Simulation summary

* normal Si-Si bond with an extra N atom near the interface of SiO2 on the (001) face of Si0.75Ge0.25 strained to Si, located in Si0.75Ge0.25, interface 1 at a distance of 1.6 Å: HSE (remark: one site in one model; its rebonding leaves an atom further out short of a bond; this method missed its lab check) A_iso(73Ge) of the atom with the highest spin population, q = 0 -167.8 MHz